First-principles data

crystal; symmetry; system; theory; result
YFe2O6; P-31m; -; GGA-PBEsol; volume per atom 10.9 Å^3/atom
SiGe4C3; I-42m; +1.5% biaxial strain in the (100) plane; GGA-PBEsol; volume per atom 14.2 Å^3/atom
Mn5Fe2Co7; P4/mmm; -; PET-OMat-S (machine-learned potential); "Hill-averaged shear modulus GH 92.09 GPa; polycrystalline Young's modulus (Hill) 232.6 GPa; second-order elastic constant C11 250.3 GPa; second-order elastic constant C12 120.9 GPa; second-order elastic constant C13 119.8 GPa; second-order elastic constant C33 247.6 GPa"
TiNb3S4Se4; P3m1; -; r2SCAN+D3(BJ); volume per atom 21.0 Å^3/atom
Pb2SnSiP4; I-4; -; r²SCAN; ΔEf 0.02 eV per atom
Pt2Ni; Cmcm; on the lattice of Ir2Ni; GGA-PBEsol; "electronic density of states near the Fermi level (within about 0.2 eV) 1.429 states/eV per atom; spin polarization around the Fermi energy -38.89 %; Hill-averaged shear modulus GH 115.1 GPa; polycrystalline Young's modulus (Hill) 310.4 GPa; maximum site-projected spin moment 0.692 μ_B; polycrystalline Poisson's ratio ν (Hill average) 0.349"
TiTa3C4; C2/m; -; GGA-PBEsol; ΔEf -0.77 eV per atom
LaCuO3; Pm-3m; at 4 GPa; HSE; electronic density of states near the Fermi level (within about 0.2 eV) 0.172 states/eV per atom